{"compound": "H at the Σ5 (001) twist grain boundary in bcc Mo", "system": "Γ = 1/0.99 atoms/nm²", "method": "r²SCAN", "remark": "not checked against measurements", "FS segregation energy with the solute in its most stable site on either fracture surface, interstitial site in bulk Mo as zero (negative = bound) [eV]": -1.42}